First-principles data

DFT-HSE06 predicts that a nearest-neighbor N_O–Vac_O pair in orthorhombic hafnium oxide (space group Pca21) (lowest-energy state along the hop path) (remark: a rival form or path lies close; not checked against measurements) has a min eig(P_ij), elastic dipole tensor, q = +1, E_F − E_VBM = 0 (positive for expansion) of -5.4 eV, an elastic dipole tensor, middle principal component, q = +1, E_F at VBM, positive if the defect expands the lattice of 3.4 eV and a largest principal value of the elastic dipole tensor in charge state +1 with the Fermi level at the VBM (positive for lattice expansion) of 7.1 eV.
r2SCAN+rVV10 gives the band of the rock of CH3 bonded to Si (mixed with the antisymmetric Si-C stretch of CH3 bonded to Si; the 2nd highest in wavenumber of 3 such; 2 modes per cell) at the reacting site after the step Si-H* + SiMe3(NMe2) → Si-SiMe3* + HNMe2 on (111) face of silicon with one hydrogen atom chemisorbed on each outermost atom (slab model with a cell area of 1.2 nm²) (remark: not checked against measurements; this method's intensities are noisy on Si and Ge, and weak ones by twofold or more; the product may have lower forms) an out-of-plane IR intensity per cell of 0.1 km/mol.